Calculated properties

According to one-shot HSE06 on r2SCAN+rVV10 orbitals and geometries, an unsupported (112) nanosheet comprising 8 cationic layers of t-HfO$_2$ (P42/nmc) (hkl in the 3.6 × 3.6 × 5.2 Å cell setting, 3 HF/36 Å² adsorbed on each face) (remark: this method missed its lab check; it may have no barrier to the lower form; sensitive to the arrangement of H; only metastable; the k-mesh can miss a band edge) has an ionization energy (IE) from the bulk VBM to the mean vacuum level of the two faces of 8.64 eV.

According to HSE06 on r2SCAN+rVV10 geometries, a free-standing (011) film of 8 cation layers cut from polar orthorhombic (Pca21) Hf0.5Zr0.5O2 (polar axis c, Hf and Zr in alternate planes, with 2 × (OH⁻ added on the positive face and H⁺ added on the negative face) per 37 Å² cell) (remark: not checked against measurements; sensitive to the arrangement of H; the k-mesh can miss a band edge) has an ionization potential E$_{vac}$ − E$_{VBM}$ at the positively polarized surface of 6.68 eV, an ionization energy of the negative polar surface of 5.77 eV, an electron affinity χ of the positively poled surface of 2.07 eV, an electron affinity E$_{vac}$ − E$_C$ on the side with negative bound polarization charge of 1.16 eV and a calculated band gap E$_g$ (counting any surface states) of 4.61 eV.

At the r2SCAN+rVV10 level, an isolated slab with 4 metal-atom layers built from bulk ferroelectric Pca21 ZrO$_2$ in the (101) orientation (polar axis [001], positive face: F⁻ added, negative face: O → F, 1 each per 37 Å²) (remark: not checked against measurements; the k-mesh can miss a band edge) shows an ionization potential E$_{vac}$ − E$_{VBM}$ at the positively polarized surface of 6.82 eV, an ionization energy of the negative polar surface of 7.51 eV, an electron affinity χ of the positively poled surface of 2.76 eV, an electron affinity E$_{vac}$ − E$_C$ on the side with negative bound polarization charge of 3.45 eV and a calculated band gap E$_g$ (counting any surface states) of 4.06 eV.

At the r2SCAN+rVV10 level, an unsupported (101) nanosheet comprising 6 cationic layers of t-HfO$_2$ (P42/nmc) (indexed on a 3.6 × 3.6 × 5.2 Å cell, bare, doped with 1 Al for Hf and 1 F for O per 45 Å² cell, dopants in the middle layers) (remark: not checked against measurements; the doped film is only metastable; the k-mesh can miss a band edge) shows an ionization potential (IP) at the face with the higher vacuum level of 7.26 eV, a depth of the valence band maximum below the lower of the two surface vacuum levels of 7.08 eV, a higher-vacuum-level-side electron affinity of 2.66 eV, an electron affinity χ at the face with the lower vacuum level of 2.48 eV and a calculated band gap E$_g$ (counting any surface states) of 4.60 eV.

At the HSE06 on r2SCAN+rVV10 geometries level, a freestanding (001)-oriented film of θ-phase Al$_2$O$_3$ (C2/m, 7 cation layers thick) (Miller indices referred to a 11.8 × 2.9 × 5.6 Å cell, clean surface) (remark: not checked against measurements; the k-mesh can miss a band edge) shows an ionization potential (IP) at the face with the higher vacuum level of 9.46 eV, a depth of the valence band maximum below the lower of the two surface vacuum levels of 7.65 eV, a higher-vacuum-level-side electron affinity of 4.75 eV, an electron affinity χ at the face with the lower vacuum level of 2.95 eV and a calculated band gap E$_g$ (counting any surface states) of 4.71 eV.

At the r2SCAN+rVV10 level, a free-standing (101)-oriented anatase TiO$_2$ film (I41/amd, 4 cation layers thick) (under -2% biaxial strain, clean surfaces) (remark: the same calculation in HSE06 missed its lab check; the k-mesh can miss a band edge) shows an ionization energy (IE) from the bulk VBM to the mean vacuum level of the two faces of 7.64 eV.